Computed values

F18Pb2SrZr3 (Immm) | SevenNet-0+D3(BJ) (machine-learned potential) | ω_max(Γ) of the simulation cell: 606.5 cm^-1 | formation energy referenced to the Fm-3m phases of SrZrF6 and PbZrF6: 0.530 meV atom⁻¹
Al5Cd7Mn2 (C2) | PET-OMat-S (machine-learned potential) | ω_max(Γ) of the simulation cell: 291.1 cm^-1 | ν (Hill average): 0.406 | longitudinal sound speed in the polycrystalline material: 3.261 km/s | transverse sound velocity v_t of the polycrystalline aggregate: 1.296 km/s | Debye temperature Θ_D from the average sound velocity: 163.7 K
Fe4Ga4N (I4/mmm) | SevenNet-0 (machine-learned potential) | ω_max(Γ) of the simulation cell: 602.5 cm^-1
AgBr3Cl3Cs2Pb (Fmm2) | SevenNet-0 (machine-learned potential) | ω_max(Γ) of the simulation cell: 162.4 cm^-1
Co2Fe3MnNi4 (Pmm2) | MEAM (force field) | ω_max(Γ) of the simulation cell: 278.4 cm^-1 | formation energy referenced to the Pmmm phases of MnFe5Ni4 and MnCo5Ni4: -14.92 meV atom⁻¹
HfO8Zr3 (P422) | GGA-PBEsol | ω_max(Γ) of the simulation cell: 700.0 cm^-1
As2Be2GePSbSi (P1) | MACE-MPA-0 (machine-learned potential) | ω_max(Γ) of the simulation cell: 552.6 cm^-1 | formation energy referenced to the P1 phases of Be2Ge2PSbAs2 and Be2Si2PSbAs2: -2.402 meV atom⁻¹
As2CaCd3N2Zn2 (Pm) | PET-MAD-S 1.6 (machine-learned potential) | ω_max(Γ) of the simulation cell: 622.5 cm^-1
AgFr4Na3S4 (C2/m) | PET-MAD-S 1.6+D3(BJ) (machine-learned potential) | ω_max(Γ) of the simulation cell: 308.2 cm^-1 | formation energy referenced to the Cmcm phases of FrAgS and FrNaS: -1.101 meV atom⁻¹
KMo2Rb5Se8 (P-42m) | MACE-MPA-0 (machine-learned potential) | ω_max(Γ) of the simulation cell: 307.7 cm^-1
Mg4O16S3Te (P-43m) | SevenNet-l3i5 (machine-learned potential) | ω_max(Γ) of the simulation cell: 1162 cm^-1
CoNb3Rh2 (C2/m) | MACE-MPA-0 (machine-learned potential) | ω_max(Γ) of the simulation cell: 218.0 cm^-1 | formation energy referenced to the P2/m phases of NbRh and NbCo: 19.34 meV atom⁻¹
ScAlSe3 (Cmc21) | PET-MAD-S 1.6+D3(BJ) (machine-learned potential) | ω_max(Γ) of the simulation cell: 385.1 cm^-1
Sb2Ga2O4SeS (I4mm) | MACE-MPA-0 (machine-learned potential) | ω_max(Γ) of the simulation cell: 536.1 cm^-1
ClCr2F2I5Tl4 (C2/m) | SevenNet-l3i5 (machine-learned potential) | ω_max(Γ) of the simulation cell: 472.4 cm^-1 | formation energy referenced to the Immm phases of Tl2CrFCl3 and Tl2CrFI3: 1.019 meV atom⁻¹
Ca4GeTe2S3 (C2) | PET-OMAD-S (machine-learned potential) | ω_max(Γ) of the simulation cell: 263.6 cm^-1 | formation energy referenced to the I4 phases of Ca4GeS5 and Ca4GeTe5: 59.82 meV atom⁻¹
NbO11PbTaV2 (R3m) | SevenNet-l3i5 (machine-learned potential) | ω_max(Γ) of the simulation cell: 991.5 cm^-1
Lu3Nb4ScSi4 (I4mm) | PET-MAD-S 1.6 (machine-learned potential) | ω_max(Γ) of the simulation cell: 304.9 cm^-1 | formation energy referenced to the P4/nmm phases of ScNbSi and LuNbSi: 3.451 meV atom⁻¹
CdHg5Mg4S2Se8 (Pm) | GGA-PBEsol | ω_max(Γ) of the simulation cell: 297.2 cm^-1 | optical transition energy (median): 3.739 eV | formation energy referenced to the R3m phases of Mg2Cd3SSe4 and Mg2Hg3SSe4: 1.456 meV atom⁻¹
Y4Sc2O9 (P21/c) | GGA-PBEsol | ω_max(Γ) of the simulation cell: 754.9 cm^-1
Sc4BiTeS2 (Pmmm) | PET-OMat-S (machine-learned potential) | ω_max(Γ) of the simulation cell: 274.3 cm^-1
Si3Ge5 (Amm2) | GGA-PBEsol | ω_max(Γ) of the simulation cell: 417.8 cm^-1 | alloy formation energy referenced to the I4/mmm phases of silicon and germanium: 20.22 meV atom⁻¹
CdHg3BeSTe4 (Pm) | PET-OMAD-S (machine-learned potential) | ω_max(Γ) of the simulation cell: 461.8 cm^-1 | formation energy referenced to the R3m phases of Cd4BeSTe4 and Hg4BeSTe4: 4.599 meV atom⁻¹
In2Ga2Se3S (Fmm2) | PET-OMat-S (machine-learned potential) | ω_max(Γ) of the simulation cell: 322.4 cm^-1